When Sc2BiAlO6 [R3] (+4.5% shear strain between [11-20] and [0001]) is calculated with r²SCANh, the calculated smallest direct gap is 3.634 eV.
When the indium gallium aluminum nitride InGaAl2N4 [P-6m2] (P = 8 GPa) is calculated with HSE06@PBE, the calculated smallest direct gap is 3.199 eV.
We ran HSE06 on the lead tin titanium oxide Pb2SnTiO6 [P4/mmm] and found that its calculated smallest direct gap is 3.479 eV.
We ran revPBE on an ultrathin sheet of ScBiSe2Te and found that its calculated smallest direct gap is 0.826 eV.
As measured, GaP (F-43m) has a smallest direct gap of 2.9 eV (extrapolated to 0 K, photoconductivity). We ran HSE06@PBE on the gallium phosphide GaP [P-6m2] and found that its calculated smallest direct gap is 1.732 eV.
We ran HSE06@PBE on K2ClBr [R-3m] (under biaxial strain of +0.75% in the (0001) plane) and found that its calculated smallest direct gap is 5.817 eV.
When SnSi5C6 [P3m1] (at 15 GPa) is calculated with GFN1-xTB (tight binding), the calculated smallest direct gap is 2.516 eV.
We ran B3LYP+D3(BJ)-ATM on the lutetium yttrium gallium oxide LuYGa2O6 [Imm2] and found that its calculated smallest direct gap is 5.958 eV.